First-principles data

gas-phase unimolecular decomposition of the ZnH(SiH3) cation to Zn(SiH3) + H⁺ / ωB97M-V//ωB97X-D3(BJ) (remark: not checked against measurements) / dissociation energy (T = 0 K): 7.63 eV
removal of one neutral hydrogen atom from CHI2⁺ in vacuum to leave CI2⁺ / ωB97M-V//ωB97X-D3(BJ) (remark: not checked against measurements) / dissociation energy (T = 0 K): 4.29 eV